Computed values

- hexagonal ordered Sc8Se0.5S0.5 (No. 189): r2SCAN density 3.313 g/cm³, mean distance to the nearest neighbour 2.928 Å, lattice constant a 8.274 Å, lattice constant c 7.019 Å, mean distance from Se to its 6 nearest neighbours 2.778 Å, mean distance from S to its 6 nearest neighbours 2.730 Å
- orthorhombic BiAg2SbO2S2 (No. 74): HSE06+D3 density 7.864 g/cm³, mean distance to the nearest neighbour 2.443 Å, lattice constant a 5.461 Å, lattice constant b 5.487 Å, lattice constant c 18.11 Å, mean distance from Bi to its 4 nearest neighbours 2.395 Å
- orthorhombic TiSnS2Te2 (No. 44): r2SCAN density 4.766 g/cm³, mean distance to the nearest neighbour 2.572 Å, lattice constant a 7.282 Å, lattice constant b 7.976 Å, lattice constant c 11.66 Å, mean distance from Ti to its 6 nearest neighbours 2.628 Å
- TaNi2Zn (P4/mmm): r2SCAN density 11.79 g/cm³, mean distance to the nearest neighbour 2.536 Å, mean distance from Ta to its 12 nearest neighbours 2.699 Å
- MgHgZn6SeSTe6 (Cm): HSE06 density 5.495 g/cm³, mean distance to the nearest neighbour 2.577 Å, lattice constant a 28.18 Å, lattice constant b 4.313 Å, lattice constant c 7.458 Å, β of the conventional cell 95.04 °
- orthorhombic ordered Cu5Hg2Al0.5Ga0.5 (No. 65): r2SCAN density 11.24 g/cm³, mean distance to the nearest neighbour 2.565 Å, lattice constant b 12.59 Å, mean distance from Al to its 8 nearest neighbours 2.514 Å, mean distance from Ga to its 8 nearest neighbours 2.499 Å
- monoclinic V2O3 (No. 12): r2SCAN density 5.207 g/cm³, mean distance to the nearest neighbour 1.897 Å, lattice constant a 10.88 Å, lattice constant b 2.746 Å, lattice constant c 6.824 Å, β of the conventional cell 110.4 ° [lab value: V2O3 (corundum, R-3c): density 4.87 g/cm³ (given as specific gravity)]
- L10 PtCo: r2SCAN density 15.78 g/cm³, mean distance to the nearest neighbour 2.657 Å, mean distance from Co to its 12 nearest neighbours 2.664 Å, mean distance from Pt to its 12 nearest neighbours 2.664 Å [lab value: PtCo (phase not stated): density 15.7 g/cm³ (X-ray density)]